First-principles data

crystal  symmetry  system  theory  polar-phonon scattering rate 1/τ$_{POP}$ (minimum over carrier types) [per ps]
PbSe$_{4}$  P2$_{1}$  -  HSE06  68.0
Pb$_{2}$Se$_{11}$  P1  level: amset-hse06, length: 12, thickness: 3, oxide: 0.7, gates: 2, supply: 0.6, off: -8  HSE06  79.1
PbSe3  P21/m  -  HSE06  32.7